First-principles data

Crystal & Space group & System & Method & Result \\
\hline
Cr1 Rb1 Se4 Sn1 & #6 & - & r2SCAN+rVV10 & distance to the next valence band of its spin 0.00 eV \\
Sc1 Y1 Zn10 & #47 & - & r²SCAN & absorption of a small sphere in water (400 to 700 nm) 12 μm²/μm³; absorption of a small sphere in water (700 to 1350 nm) 6.1 μm²/μm³ \\
B1 O5 Si1 Y1 & #144 & - & r²SCAN & hole mass (in the ab plane) 34 m_e; hole mass (along c) 0.97 m_e \\
Co1 Ga3 Sc3 & #12 & - & r²SCAN & electrons per atom (filled shells, Sc 3d) 1.7; band centre from the Fermi level (filled shells, Sc 3d) -1.54 eV; electrons per atom (filled shells, Co 3d) 7.8; band centre from the Fermi level (filled shells, Co 3d) -1.87 eV; electrons per atom (filled shells, Ga 4s) 1.2; band centre from the Fermi level (filled shells, Ga 4s) -6.55 eV \\
CaBi2O4 & Imma & - & r2SCAN shifted to the HSE06 gap with spin–orbit coupling & calculated onset above band gap 0.28 eV; onset of direct absorption at 10 per μm 2.55 eV; direct absorption at 589 nm 0.00 per μm; efficiency of an ideal solar cell 0.5 μm thick by direct absorption 15.0 % \\
Zr5Fe2Sb & I4/mcm & - & r²SCAN & nearest neighbours (Zr–Fe) 2.73 Å; nearest neighbours (Zr–Sb) 3.03 Å \\
Fe1 Nb2 Se4 & #12 & - & r²SCAN & mean Bader charge (Fe) 0.95 e; mean Bader charge (Nb) 1.34 e; mean Bader charge (Se) -0.91 e \\
Cu1 F6 Zr1 & #2 & - & r²SCAN & electrons per atom (filled shells, Cu 3d) 9.1; band centre from the valence band top (filled shells, Cu 3d) -2.10 eV; electrons per atom (filled shells, Zr 4d) 1.5; band centre from the valence band top (filled shells, Zr 4d) -5.07 eV; electrons per atom (filled shells, F 2p) 5.6; band centre from the valence band top (filled shells, F 2p) -4.18 eV \\
FrMg4P3 & P4/mmm & - & r2SCAN+rVV10 shifted to the HSE06 gap & refractive index at long wavelengths 2.51; electronic permittivity 6.29; refractive index at 589 nm 2.73; birefringence at long wavelengths 0.027; birefringence at 589 nm 0.030; onset of direct absorption at 1 per μm 2.91 eV \\
Cs2LiRh3F12 & R-3m & - & r²SCAN & bulk modulus 48 GPa \\
CsGeVI6 & C2 & - & r2SCAN+U+rVV10 & formation energy -0.71 eV/atom \\
Rb2ZnMnF6 & Fm-3m & - & HSE06 & sizes of the largest moments within atomic spheres (Mn) 4.28 μB \\
3R-NbSe$_{2}$ & - & - & r2SCAN+rVV10 & mean Bader basin volume (Nb) 13.9 Å³; mean Bader basin volume (Se) 26.8 Å³ \\
GdAl22O34 & P-1 & - & r2SCAN shifted to the HSE06 gap & calculated onset above band gap 0.13 eV; onset of direct absorption at 10 per μm 8.07 eV; direct absorption at 589 nm 0.00 per μm; efficiency of an ideal solar cell 0.5 μm thick by direct absorption 10.6 % \\
K4 Np3 O12 Sr1 & #229 & Mössbauer hyperfine parameters of 237Np & r²SCAN & isomer shift against NpAl2 (Np) -60 mm/s \\
Fe1 Mn11 O48 P12 & #6 & - & r2SCAN+U & magnetic moment 0.01 μB/atom \\